Ga₂AuAgCe [P4/nmm, #129] was studied in PBEsol+SOC, where its near-Fermi-level density of states (DOS, window half-width ≈ 0.2 eV) equals 1.962 states/eV per atom, its largest on-site spin moment equals 0.594 μB and its maximum absolute local orbital moment equals 0.662 μB.
Within r2SCAN, Co₂PtGeSi₂ [Amm2, #38] is found to have a near-Fermi-level density of states (DOS, window half-width ≈ 0.2 eV) of 0.520 states/eV per atom.
Pt₇Co₂ [P3̄1m, #162] was studied in LDA, where its near-Fermi-level density of states (DOS, window half-width ≈ 0.2 eV) equals 1.126 states/eV per atom, its spin polarisation of the electronic states near the Fermi level equals -36.32 % and its largest on-site spin moment equals 2.019 μB.
Rh₂NpGe₂ [I4/mmm, #139] (+3% axial strain in the [001] direction) was studied in PBEsol, where its near-Fermi-level density of states (DOS, window half-width ≈ 0.2 eV) equals 1.745 states/eV per atom, its spin polarisation of the electronic states near the Fermi level equals 73.46 %, its largest on-site spin moment equals 3.650 μB, its E_strain equals 7.959 meV per atom and its σ_uniaxial (tensile > 0) equals 4.993 GPa.
CeIrAl4Ga2 [P4/mmm] was studied in r2SCAN+SOC, where its near-Fermi-level density of states (DOS, window half-width ≈ 0.2 eV) equals 0.833 states/eV per atom.
BiHfCa₂O₆ [C2/m, #12] was studied in PBEsol, where its near-Fermi-level density of states (DOS, window half-width ≈ 0.2 eV) equals 0.293 states/eV per atom.
SnInCu₆ [P6̄m2, #187] (+0.75% biaxial strain parallel to (0001)) was studied in PBEsol, where its near-Fermi-level density of states (DOS, window half-width ≈ 0.2 eV) equals 0.308 states/eV per atom, its E_strain equals 0.733 meV per atom and its average in-plane stress (σ_xx + σ_yy)/2 (tensile > 0) equals 1.296 GPa.
Within MN12-SX, ZrCuP₂ [P4/nmm, #129] (at p = 6 GPa) is found to have a near-Fermi-level density of states (DOS, window half-width ≈ 0.2 eV) of 0.257 states/eV per atom.
Within SCAN, Ga₂In [I4/mmm, #139] is found to have a near-Fermi-level density of states (DOS, window half-width ≈ 0.2 eV) of 0.399 states/eV per atom and an average Fermi velocity of 13.91 10⁵ m/s.
Within PBEsol, Ca2ZnSi [Fm-3m] is found to have a near-Fermi-level density of states (DOS, window half-width ≈ 0.2 eV) of 0.291 states/eV per atom, an average Fermi velocity of 4.349 10⁵ m/s, an arithmetic mean of the Voigt and Reuss shear moduli of 33.77 GPa, a Hill Young's modulus E_H of 81.14 GPa, a stiffness matrix element C11 of 75.89 GPa and a stiffness matrix element C12 of 29.99 GPa.
Within MS-B86bl, MgAu5Ag2 [I4/mmm] (+0.75% biaxial strain in the (100) plane) is found to have a near-Fermi-level density of states (DOS, window half-width ≈ 0.2 eV) of 0.285 states/eV per atom.
Within HSE06, MoTi₃HfC₅ [R3m, #160] is found to have a near-Fermi-level density of states (DOS, window half-width ≈ 0.2 eV) of 0.158 states/eV per atom.
HfSnS₃Te [P3m1, #156] (keeping the SnPtS₃Te lattice) was studied in r2SCAN+rVV10, where its near-Fermi-level density of states (DOS, window half-width ≈ 0.2 eV) equals 0.238 states/eV per atom.
Within HSE06, Au₂YbLiP₂ [P3̄m1, #164] is found to have a near-Fermi-level density of states (DOS, window half-width ≈ 0.2 eV) of 0.308 states/eV per atom.
Within HSE06, ZnCu₂Ca₂ [Immm, #71] (keeping the Ca₂Ru₂Zn lattice) is found to have a near-Fermi-level density of states (DOS, window half-width ≈ 0.2 eV) of 0.476 states/eV per atom.
AuPt₂Sr₆ [P3̄1m, #162] (+2.4% biaxial strain parallel to (0001)) was studied in r2SCAN (remark: doubtful: the k-mesh, or the interpolation on it, may be too coarse), where its near-Fermi-level density of states (DOS, window half-width ≈ 0.2 eV) equals 0.521 states/eV per atom.
Within rev-vdW-DF2, Hf3Ga3Al2 [Pmmm] is found to have a near-Fermi-level density of states (DOS, window half-width ≈ 0.2 eV) of 0.484 states/eV per atom.
PtTaSi [F4̄3m, #216] was studied in PBEsol, where its near-Fermi-level density of states (DOS, window half-width ≈ 0.2 eV) equals 1.201 states/eV per atom, its average Fermi velocity equals 2.646 10⁵ m/s and its energy difference ΔE with respect to the Pnma phase equals 432.6 meV per atom.
Ti₂YS₄I [P4/mmm, #123] (-3% biaxial (001) strain at constant perpendicular cell length) was studied in LAK, where its near-Fermi-level density of states (DOS, window half-width ≈ 0.2 eV) equals 0.545 states/eV per atom.
ordered Mg₁.₅Zn₀.₅Cu [Cmmm, #65] was studied in WC, where its near-Fermi-level density of states (DOS, window half-width ≈ 0.2 eV) equals 0.301 states/eV per atom.
Zn₂Ga₂Co₃ [R3̄m, #166] (keeping the Co₃Ga₂Al₂ lattice) was studied in PBEsol (remark: doubtful: the average over energy may be far from the value at the Fermi level itself, and can even change the other way), where its near-Fermi-level density of states (DOS, window half-width ≈ 0.2 eV) equals 0.817 states/eV per atom.
GeSiC3 [Imm2] (at 2.5 GPa) was studied in r2SCAN, where its near-Fermi-level density of states (DOS, window half-width ≈ 0.2 eV) equals 0.066 states/eV per atom.
TaPt2Pd [Pmmn] (-0.8% biaxial strain in the (001) plane) was studied in r2SCAN, where its near-Fermi-level density of states (DOS, window half-width ≈ 0.2 eV) equals 0.393 states/eV per atom, its E_strain equals 2.853 meV per atom and its average in-plane stress (σ_xx + σ_yy)/2 (tensile > 0) equals -3.739 GPa.
NbTi₅ [Amm2, #38] was studied in PBEsol, where its near-Fermi-level density of states (DOS, window half-width ≈ 0.2 eV) equals 1.362 states/eV per atom.